Simulation summary

crystal  system  method  mean separation of the defect's carbon atom from 3 neighbouring nitrogen atoms [Å]  net spin magnetic moment [Bohr magnetons]
β-Si3N4  C interstitial defect (C_i), charge +3, Cs symmetry  r2SCAN  1.433  1